First-principles data

With r2SCAN+rVV10, we obtain for the band of the umbrella of CH3 bonded to N (mixed with the antisymmetric deformation of CH3 bonded to N; 2 modes per cell) at the reacting site before the step NMe2* → NMe* + CH3* (earlier: NMe2 is adsorbed alone) on bare Ru(0001) (1.0 nm² cell) (remark: such values missed their lab check in r2SCAN+rVV10) a min. harmonic freq. in the band of 1423 1/cm and a harmonic wavenumber of the highest mode in the band of 1449 1/cm. Calculations on the band of the rock of CH3 bonded to C (mixed with the C-C stretch of CH3 bonded to C; the 3rd highest in wavenumber of 3 such; 2 modes per cell) at the reacting site after the step AlMe2(OiPr) → AlMe(OiPr)* + Me* on Mo(110) with no preadsorbed species (1.1 nm² surface cell) with r2SCAN+rVV10 (remark: such values missed their lab check in r2SCAN+rVV10; the product may have lower forms) yield a min. harmonic freq. in the band of 908 1/cm and a harmonic wavenumber of the highest mode in the band of 938 1/cm. Calculations on the band of the Si-O stretch of OH bonded to Si (mixed with the motion of the slab's own bonds; the lower in wavenumber of 2 such; 2 modes per cell) at the reacting site before the step O-H* + O-HfBr3* → (O)2HfBr2* + HBr (earlier: HfBr4 binds at O-H and loses Br as HBr) on amorphous SiO2 surface model (OH coverage = 4.1 nm⁻²) (1.5 nm² surface cell) with r2SCAN+rVV10 (remark: such values missed their lab check in r2SCAN+rVV10; one small patch, and a learned potential made the glass) yield a min. harmonic freq. in the band of 971 1/cm, a harmonic wavenumber of the highest mode in the band of 1002 1/cm, a harmonic wavenumber for polarization perpendicular to the surface of 984 1/cm and a harmonic vibrational wavenumber for polarisation in the surface plane of 971 1/cm. Calculations on the band of the rock of CH3 bonded to C (the 2nd highest in wavenumber of 4 such; 4 modes per cell) at the reacting site after the step N-H* + Mo(NtBu)2(NMe2)2 → N-Mo(NtBu)2(NMe2)* + HNMe2 on β-Si3N4(0001) with 6.0 NH2/nm² and 6.0 NH/nm² (1.5 nm² surface cell) with r2SCAN+rVV10 (remark: such values missed their lab check in r2SCAN+rVV10; the product may have lower forms) yield a min. harmonic freq. in the band of 1038 1/cm and a harmonic wavenumber of the highest mode in the band of 1045 1/cm.